substitutional N at the O site with added H near the interface between amorphous Al₂O₃ and bixbyite In₂O₃(001), 2.5 Å into the bixbyite In2O3 from interface 1
functional: HISS
remark: one site in one model; a metastable level in HSE06; the passivant doesn't stay bonded at the defect; includes a wider rearrangement of the stack; an unsure charge correction; its depth differs with its charge; the same calculation in HSE06 missed its lab check
E(+5/+4) − EV in bixbyite In₂O₃: 2.73 eV